Computed values

Calculations on the (100) surface plane of RbK2OsO4 [I-4m2, tetragonal] (6.3 Å film) with HSE06 yield a largest spin moment on one atom of 0.402 μB.
With PBEsol, we obtain for a neutral C-on-N antisite (site 2 of 2) in Zr8Ge2C3N3 [P-3m1, trigonal] (48-atom cell, from the pure elements) a formation energy of 1.51 eV.
Calculations on Fe4Co3 [R-3m, rhombohedral] with HSE06 yield a density of states within about 0.2 eV of the Fermi level of 0.261 states/eV per atom, a spin polarisation near the Fermi level of -18.28 % and a largest spin moment on one atom of 3.218 μB.
With BEEF-vdW, we obtain for a neutral Mg-site vacancy in Mg2NiAl3 [P63/mmc, hexagonal] (36-atom cell, from the pure elements) (remark: doubtful: it includes the strain energy of another functional's geometry) a formation energy of 1.33 eV.
With mBEEF, we obtain for the (101) surface of Rb2VCl4Br2 [I4/mmm] (11.5 Å film) a calculated band gap of 0.70 eV.
With PBEsol, we obtain for Sc3Pt2Cu3 [P-62m, hexagonal] a volume of 16.7 Å³/atom.
With LDA, we obtain for the (100) surface plane of KHBr2 [I4/mcm, tetragonal] (10.9 Å film) an ionization energy of 6.95 eV.
Calculations on S substituting for O (next to 1 Ge and 1 Hf) in Sr3HfGe2O9 [P-3m1] (1 in 27) with HSE06 yield a lattice constant a of 5.589 Å, a lattice constant c of 6.857 Å, a mean distance from the doped site to its 2 nearest neighbours of 2.299 Å and a change in volume per atom of 3.220 %.
Calculations on the (10-11) surface plane of magnesium hafnate [R-3, rhombohedral] (17.5 Å film) with r²SCAN+D3(BJ) yield a calculated band gap of 4.34 eV.
With vdW-DF2, we obtain for Ir4Ni5 [I4/mmm, tetragonal] a density of states within about 0.2 eV of the Fermi level of 1.565 states/eV per atom.
Calculations on In substituting for Cd (site 5 of 5) in Cd5HgSe5Te [Cm, monoclinic] (1 in 15) with r2SCAN yield a lattice constant a of 16.26 Å, a lattice constant b of 4.416 Å, a lattice constant c of 10.50 Å, a mean distance from the doped site to its 4 nearest neighbours of 2.658 Å and a change in volume per atom of 1.017 %.
Calculations on Sr2ZnSb2 [Cmc21, orthorhombic] with PET-MAD-S 1.6+D3(BJ) (machine-learned potential) yield a volume of 31.3 Å³/atom.
Calculations on the (100) surface plane of Ti3Pt2NiSi3 [Imm2, orthorhombic] (8.1 Å film) with HISS yield a calculated band gap of 0.34 eV.
With optB88-vdW, we obtain for the (001) surface plane of SrAg2GeS4 [I222, orthorhombic] (3.8 Å film) (remark: doubtful: it includes the strain energy of another functional's geometry) a surface energy of 0.55 J/m2.
Calculations on the (001) surface plane of ScIrAl2 [Cmcm, orthorhombic] (14.0 Å film) with TM (remark: doubtful: it includes the strain energy of another functional's geometry) yield a surface energy of 1.96 J/m2.
Calculations on Rb2AgBr3Cl [Amm2, orthorhombic] with LAK (remark: doubtful: it includes the strain energy of another functional's geometry) yield a formation energy of -1.49 eV/atom.
Calculations on a neutral Te-site vacancy (site 7 of 7) in ordered WS0.25Te1.75 [P3m1, trigonal] (36-atom cell, from the pure elements) with r²SCAN+rVV10 yield a formation energy of 2.70 eV.
Calculations on the (11-20) surface plane of RbScS2 [R-3m, rhombohedral] (11.4 Å film) with HSE06 yield a mean distance to the nearest neighbour of 2.694 Å, a distance between the film's outermost nuclei of 10.71 Å and a shortest distance between two atoms of 2.430 Å.
Calculations on Re substituting for Mn in TiMnAl2 [P4/mmm, tetragonal] (1 in 8) with PBEsol yield a substitution energy of 0.58 eV.
With HSE06, we obtain for the (100) surface of BaPt2Al2 [I4/mmm] (8.5 Å film) (remark: doubtful: it includes the strain energy of another functional's geometry) a surface energy of 1.01 J/m2.
With r2SCAN, we obtain for Cd substituting for Ta in Ba4Ta2O9 [P63/m, hexagonal] (1 in 4) a lattice constant a of 6.085 Å, a lattice constant c of 16.86 Å, a mean distance from the doped site to its 3 nearest neighbours of 2.124 Å and a change in volume per atom of 1.662 %.
Calculations on the (100) surface plane of CsAuTe2Se [C2/c, monoclinic] (9.7 Å film) with r2SCAN yield an ionization energy of 4.75 eV.
With optB88-vdW, we obtain for PtAgF6 [R-3, rhombohedral] a density of states within about 0.4 eV of the Fermi level of 0.728 states/eV per atom.
With BEEF-vdW, we obtain for the (11-20) surface plane of Ga2AlBAs4 [R3m, rhombohedral] (7.7 Å film) (remark: doubtful: it includes the strain energy of another functional's geometry) a surface energy of 0.49 J/m2.
Calculations on Ir4Sb3AsTe4 [P1, triclinic] with MACE-MPA-0 (machine-learned potential) yield a shear modulus (Hill average) of 74.03 GPa, a Young's modulus (Hill average) of 185.7 GPa, a highest zone-centre vibration of the computed cell of 202.2 cm⁻¹, an energy of mixing from IrAsTe and IrSbTe in the Pca21 structure of 15.29 meV/atom, a Poisson's ratio (Hill average) of 0.254 and a longitudinal speed of sound in a polycrystal of 4.569 km/s.
Calculations on CuAgCdSiS2Te2 [C2, monoclinic] with PBEsol (remark: doubtful: the gap is so narrow that the bands may be inverted) yield a mean electron effective mass of 0.12 m_e.
Calculations on the (010) surface of CaLaAgTe3 [P21/m] (8.7 Å film) with LDA yield an ionization energy of 5.03 eV.
Calculations on ordered Hf0.5Zr0.5Mo2O8 [C2/m, monoclinic] with PET-MAD-S 1.6+D3(BJ) (machine-learned potential) yield a transverse speed of sound in a polycrystal of 2.432 km/s and an elastic Debye temperature of 325.5 K.
Calculations on a neutral Cd-site vacancy (site 5 of 5) in Cd5Zn2S4Se3 [R3m, rhombohedral] (42-atom cell) with PBEsol (remark: doubtful) yield a net spin moment of the cell of 0.223 μB and a largest spin moment on one atom of 0.041 μB.
Calculations on Te substituting for As in B4P2AsSb [P-4m2, tetragonal] (1 in 8) with optB88-vdW (remark: doubtful: it includes the strain energy of another functional's geometry) yield a substitution energy of 2.59 eV.
Calculations on V2Fe3Pt3 [C222] with r2SCAN (remark: doubtful) yield a density of states within about 0.4 eV of the Fermi level of 0.633 states/eV per atom, a spin polarisation near the Fermi level of -45.58 % and a largest spin moment on one atom of 2.889 μB.
Calculations on the (101) surface plane of FePt5 [P4/mmm, tetragonal] (8.0 Å film) with LDA yield a work function of 5.56 eV.